DFT-LDA run on rhombohedral CdPbTe2 [R-3m], (11-20) surface, 4.5 Å film finished: electron affinity = 4.22 eV